Calculated properties

1. Ni$_{2}$HfSi (P6$_{3}$/mmc): r2SCAN meta-GGA formation energy -0.8 eV/atom